First-principles data

## antipolar orthorhombic (Pbca) Hf0.5Zr0.5O2 doped with 18.8 cat.% Sb, charge-compensated by oxygen vacancies on 4.69% of the O sites, stress-free, Hf13Zr13Sb6O61 SQS supercell, one configuration
DFT-PBEsol results
remark: not checked against measurements; the antipolar phase is strongly distorted
calculated band gap (counting any defect levels): 1.95 eV

## a (100) superlattice of rutile TiO2 and SiO2, 3 and 1 cation planes in turn, stress-free, space group P2/m
DD-PBE0 on r²SCAN+rVV10 geometries results
remark: not checked against measurements
calculated band gap: 2.90 eV

## polar orthorhombic HfO2 whose cation sites are 12.5% Al and 6.25% Ge, with 3.12% of the O sites vacant to compensate, zero pressure, single Hf26Al4Ge2O62 SQS realization, lowest switching path found with all atoms free to move independently, 32 f.u.
HSE06 on r²SCAN+rVV10 geometries results
remark: the polar phase is strongly distorted
calculated band gap (at the transition state): 5.32 eV

## Mg and Ta co-doped wurtzite AlN (16.7% and 8.33% of cation sites, respectively), (0001) film, biaxial strain ε = +3%, one quasi-random cation arrangement in an Al36Mg8Ta4N48 cell
DFT (LDA) results
remark: the same calculation in HSE06 missed its lab check
calculated band gap (counting any defect levels): 2.02 eV

## rutile (001) TiO2/GeO2 SL, 1 and 1 cation planes in turn, stress-free, space group Cmmm
DD-PBE0 on r²SCAN+rVV10 geometries results
remark: not checked against measurements
calculated band gap: 2.87 eV

## wurtzite AlN with Mg on 8.33% of the cation sites and Ti on 8.33% of the cation sites, (0001) film at -2% biaxial strain, one quasi-random Al40Mg4Ti4N48 cell
r²SCAN+rVV10 results
remark: the same calculation in HSE06 missed its lab check
calculated band gap (counting any defect levels): 2.35 eV

## tetragonal ZrO2 (P42/nmc) with Ge on 12.5% of cation sites in a layer-by-layer filling of adjacent cation planes normal to the polar phase's c axis, supercell of Zr28Ge4O64, σij = 0 for all components
DFT-HSE06 results
remark: not checked against measurements; the tetragonal cell is distorted, and is tetragonal only on average
calculated band gap (counting any defect levels): 5.83 eV

## tetragonal (P42/nmc) HfO2, clamped to the polar phase's (011) plane at -1% biaxial strain, in its own lowest orientation
DFT-PBEsol results
remark: not checked against measurements; the tetragonal cell is distorted, and is tetragonal only on average
calculated band gap: 4.05 eV

## tetragonal (P42/nmc) Hf0.5Zr0.5O2 with Ba on 3.12% of the cation sites and compensating vacancies on 1.56% of the O sites, clamped to the polar phase's (001) plane at 0% biaxial strain, in its own lowest orientation, one quasi-random Zr16Hf15BaO63 cell
DFT-r2SCAN results
remark: not checked against measurements; the tetragonal cell is distorted, and is tetragonal only on average
calculated band gap (counting any defect levels): 4.52 eV

## the 180° domain wall on (100) in polar orthorhombic (Pca21) ZrO2, with the tetragonal pattern reversed and the polar layers in register, strained across the polar axis by +1.5% along a and 0% along b
r²SCAN+rVV10 results
remark: not checked against measurements
calculated band gap (of a single domain, on the supercell's k-mesh): 4.37 eV
calculated band gap (with the walls, on the supercell's k-mesh): 4.11 eV
valence band edge relative to a single domain's: 0.18 eV
conduction band edge relative to a single domain's: -0.08 eV

## polar Pca2₁ Hf0.5Zr0.5O2 containing Y on 12.5% of cation sites together with compensating O-site vacancies on 3.12% of O sites, (111) film, biaxial strain ε = -2%, one quasi-random cation arrangement in a Hf14Zr14Y4O62 cell
DFT-PBEsol results
remark: not checked against measurements
calculated band gap (counting any defect levels): 3.79 eV

## polar Pca2₁ HfO2 containing Sr on 3.12% of cation sites together with compensating O-site vacancies on 1.56% of O sites, epitaxial constraint: polar phase (111), biaxial strain -2%, orientation of lowest energy for this phase, 1 SQS, Hf31SrO63
HSE06 on r²SCAN+rVV10 geometries results
remark: not checked against measurements
calculated band gap (counting any defect levels): 5.30 eV

## ZnO (wurtzite), at zero stress
DFT-HSE06 results
remark: this method missed its lab check
calculated band gap: 2.53 eV

## Al-doped polar orthorhombic (Pca2_1) ZrO2 with Al on 6.25% of cation sites, compensating vacancies on 1.56% and uncompensated vacancies on 1.56% of the O sites, stress-free, Zr30Al2O62 SQS supercell, one configuration
r²SCAN+rVV10 results
remark: not checked against measurements
calculated band gap (counting any defect levels): 1.51 eV

## P42/nmc-phase Hf0.5Zr0.5O2 whose cation sites are 12.5% Al and whose anion sites are 6.25% F, stress-free, Hf14Zr14Al4O60F4 SQS supercell, one configuration
HSE06 on r²SCAN+rVV10 geometries results
remark: not checked against measurements; the tetragonal cell is distorted, and is tetragonal only on average
calculated band gap (counting any defect levels): 5.74 eV

## Ce-substituted Pca2₁ HfO2, 9.38% of cation sites, stress-free, Hf29Ce3O64 SQS supercell, one configuration
DFT (LDA) results
remark: not checked against measurements
calculated band gap (counting any defect levels): 2.12 eV

## tetragonal (P42/nmc) Hf0.5Zr0.5O2 doped with Si on 3.12% of the cation sites, plus uncompensated vacancies on 3.12% of the O sites, stress-free, Zr16Hf15SiO62 SQS supercell, one configuration
DFT-HSE06 results
remark: not checked against measurements; the tetragonal cell is distorted, and is tetragonal only on average
calculated band gap (counting any defect levels): 1.59 eV

## monolayer Bi2Se3 on a polar monolayer of α-In2Se3, 1×1 on 1×1 cells, the polar layer strained to fit, the polar layer's dipole away from Bi2Se3, which lies on its sixfold side
HSE06 on r²SCAN+rVV10 geometries results
remark: not checked against measurements
calculated band gap: 0.88 eV

## polar Pca2₁ HfO2 containing Sr on 6.25% of cation sites together with compensating O-site vacancies on 3.12% of O sites, (001) film, biaxial strain ε = +2%, one quasi-random cation arrangement in a Hf30Sr2O62 cell
DFT (LDA) results
remark: not checked against measurements
calculated band gap (counting any defect levels): 3.49 eV

## α-PbO2-type TiO2 with 1 Be for Ti and 2 Ta for Ti in 8 formula units, lowest arrangement found, stress-free, space group P1
HSE06 on r²SCAN+rVV10 geometries results
remark: not checked against measurements; the α-PbO2-type cell is partly reconstructed; the α-PbO2-type cell's phonons weren't tested
calculated band gap: 4.40 eV

## Ge-substituted Pca2₁ ZrO2, 6.25% of cation sites, zero stress, single Zr30Ge2O64 SQS, homogeneous polarization switching via Pbcm, O ions crossing the cation planes
HSE06 on r²SCAN+rVV10 geometries results
calculated band gap (at the transition state): 5.17 eV

## t-HfO2:Ba (P42/nmc) with 3.12% Ba on the cation sublattice and 1.56% charge-compensating V_O on the O sublattice, epitaxial constraint: polar phase (111), biaxial strain +1%, orientation of lowest energy for this phase, 1 SQS, Hf31BaO63
DFT-PBEsol results
remark: not checked against measurements; the tetragonal cell is distorted, and is tetragonal only on average
calculated band gap (counting any defect levels): 4.19 eV

## ZrO2, polar orthorhombic Pca21 structure, O sublattice 6.25% vacant with no charge compensation, stress-free Zr32O60 supercell, uniform ferroelectric switching through the tetragonal phase
HSE06 on r²SCAN+rVV10 geometries results
calculated band gap (at the transition state): 1.91 eV

## anatase TiO2 with 4 In for Ti and 2 O vacancies in 8 formula units, lowest arrangement found, stress-free, space group C2/m
HSE06 on r²SCAN+rVV10 geometries results
remark: not checked against measurements; the anatase cell is partly reconstructed
calculated band gap: 4.92 eV